Computed values

LiCu₂Si [Fm-3m, No. 225], at 10 GPa
functional: LDA
lowest Γ-point phonon frequency excluding acoustic modes (imaginary reported as negative): 173.2 cm^-1